First-principles data

Within DFT-PBE, an O-on-N substitution in CNTiV (R3m) (14.3% O-doped) is found to have a density of states within about 0.4 eV of the Fermi level of 0.438 states/eV per atom.
Within DFT-PBEsol, Co2FePd5 (Pm) is found to have a density of states within about 0.4 eV of the Fermi level of 1.011 states/eV per atom, a spin polarisation near the Fermi level of -54.92 % and a largest spin moment on one atom of 2.996 μB.
FeNi2W7 (Amm2) was studied in DFT-PBEsol, where its density of states within about 0.4 eV of the Fermi level equals 0.685 states/eV per atom, its spin polarisation near the Fermi level equals 9.12 %, its largest spin moment on one atom equals 1.932 μB and its energy of mixing from Fe4Ni and W4Ni in the Fmmm structure equals 58.83 meV/atom.
A neutral Ni monovacancy in niccolite (nickel arsenide) (supercell size: 32 atoms) was studied in DFT (r2SCAN), where its density of states within about 0.4 eV of the Fermi level equals 0.534 states/eV per atom.
Within DFT (r2SCAN), a N-on-O substitution (next to 2 Ru and 1 W) in O4RuW (P-421m) (substituted fraction x = 1/16) is found to have a density of states within about 0.4 eV of the Fermi level of 0.224 states/eV per atom.
A Br-on-Se substitution in osmium diselenide (OsSe2) (Pa-3) (substituted fraction x = 1/16) was studied in DFT-PBE, where its density of states within about 0.4 eV of the Fermi level equals 0.105 states/eV per atom.
A Bi-on-Si substitution (site 1 of 4) in ordered Zr0.5Ti0.5PdSi2 (Pm) (substituted fraction x = 1/16) was studied in DFT-PBE, where its density of states within about 0.4 eV of the Fermi level equals 0.393 states/eV per atom.
Within DFT-PBE, AlB2-type tantalum diboride is found to have a density of states within about 0.4 eV of the Fermi level of 0.315 states/eV per atom.
Within DFT-PBEsol, Pt6Si2Ti (P3) is found to have a density of states within about 0.4 eV of the Fermi level of 0.253 states/eV per atom.
Within DFT-PBE, a neutral Ba vacancy in Ba2NbSnO6 (P4/mmm) (30-atom cell) (remark: doubtful) is found to have a density of states within about 0.4 eV of the Fermi level of 0.048 states/eV per atom.
Au2AlGa3 (Pn-3m) was studied in DFT-PBE (remark: doubtful), where its density of states within about 0.4 eV of the Fermi level equals 0.335 states/eV per atom.
Within DFT-PBEsol, a Hf-on-Ti substitution (site 2 of 2) in ordered Zr0.25Ti0.75Si2 (Cm) (substituted fraction x = 1/6) is found to have a density of states within about 0.4 eV of the Fermi level of 0.278 states/eV per atom.